the short-circuited NbN(111)/wz-ZnO(0001)/NbN(111) heterostructure with each electrode terminated by its Nb plane (t = 8 cation layers, B1 NbN strain-matched to the film, single-domain state) was studied in r²SCAN+rVV10 (remark: not checked against measurements; an interface reacted; carriers spilled into the film in r2SCAN+rVV10, so barriers and fields reflect a pinned band edge, not the interface), where its E⊥ in the film (normal to the film plane, negative if opposing P) equals 5.7 MV/cm.
Within rev-vdW-DF2, Al(CH3)2Cl2(ads) → Al(CH3)2Cl(ads) + Cl(ads) on Al-terminated θ-phase CuAl2(001) (remark: this method puts whole depositions too far uphill) is found to have an energy change of the surface reaction, each species adsorbed on its own of 0.01 eV.
gaseous NSi2H6 (name: disilylaminyl radical) was studied in ωB97X-D3(BJ), where its shortest Si–H bond distance equals 1.482 Å, its longest Si–H bond length equals 1.487 Å and its internuclear distance of the Si–N bond equals 1.728 Å.
Within unimolecular rate theory on CCSD(T)//PBE0-D3(BJ), gaseous AlBrCl2 (10 Pa in 100 Pa N2) (remark: the same calculation in ωB97M-V missed its lab check on main-group rates) is found to have a log10 of the upper-bound overall first-order rate of one-step unimolecular decomposition in s⁻¹ at 100 °C of -43.5, a log10 of the upper-bound overall first-order rate of one-step unimolecular decomposition in s⁻¹ at 200 °C of -31.6, a log10 of the upper-bound overall first-order rate of one-step unimolecular decomposition in s⁻¹ at 300 °C of -24.0 and a log10 of the upper-bound overall first-order rate of one-step unimolecular decomposition in s⁻¹ at 400 °C of -18.6.
Within PBEsol ΔSCF on r²SCAN+rVV10 geometries, a C atom (in C3H8N; bonded to 2 H, N and C) of the adsorbed product of the step Hf(NEtMe)4 → Hf(NEtMe)3* + NEtMe* on adsorbate-free β-Si3N4(0001) (θ = 0.67 nm⁻²) (remark: its lab check passed, but had no case like this; the surface is metastable, as it has a lower form; the product may have lower forms) is found to have a C 1s BE (vs. E_vac of the adsorbate-free surface, one-point calibration to experiment) of 290.85 eV.
the gas-phase reaction MoO3 → MoO2 + O was studied in a collision-limit estimate on PBE0-D3(BJ) with Lindemann falloff (remark: not checked against measurements), where its log k upper limit (base 10, k in s⁻¹) at 300 °C and 100 Pa N2 equals -37.0.
Within CCSD(T)//ωB97X-D3(BJ), the gas-phase EI fragmentation VO2Br + e⁻ → [VO2]⁺ + Br + 2e⁻ (remark: not checked against measurements; some of this molecule's thresholds have a large triples correction) is found to have a 0 K thermochemical threshold energy of 12.18 eV.
NH3* dissociation to NH2* + H* on NH/Rh(111) with 6.0 NH species/nm² (slab cell with a surface area of 1.01 nm²) was studied in RPBE//rev-vdW-DF2 (remark: not checked against measurements), where its energy change of the surface reaction, each species adsorbed on its own equals 0.38 eV.